## rhombohedral KN₈Sc₄Zr₃ (No. 166)
the RPA on the rivals' mixture (on r²SCAN's orbitals) results
RPA energy with respect to decomposition products: -3 meV per atom